{"compound": "Al4N3P", "space_group": "No. 38", "method": "vdW-DF2", "vt (polycrystal) [km s⁻¹]": 5.574, "Debye characteristic temperature from elastic data [K]": 775.3}
{"compound": "W4Mo3", "space_group": "No. 166", "system": "+2.4% biaxial strain in the (0001) plane", "method": "DFT-r2SCAN", "volume [Å3/atom]": 16.2}